DFT results

freestanding (112)-oriented tetragonal ZrO2 (P42/nmc) thin film with a thickness of 8 cation layers, indexed on a 3.6 × 3.6 × 5.2 Å cell, with 5 H2O taken up on each face per 37 Å² cell | one-shot HSE06 on r²SCAN+rVV10 orbitals and geometries (remark: not checked against measurements; it may have no barrier to the lower form; some molecules are loosely bound and turn easily; sensitive to the arrangement of H; only metastable) | ionisation energy minus that of the adsorbate-free film (taken from the bulk valence band edge, mean of both sides) -0.24 eV
a free-standing (001) film of 6 cation layers cut from monoclinic (P21/c) Hf0.5Zr0.5O2, Hf and Zr in alternate planes, with 2 HF taken up on each face per 27 Å² cell | one-shot HSE06 on r²SCAN+rVV10 orbitals and geometries (remark: not checked against measurements; sensitive to the arrangement of H) | ionisation energy minus that of the adsorbate-free film (taken from the bulk valence band edge, mean of both sides) -0.31 eV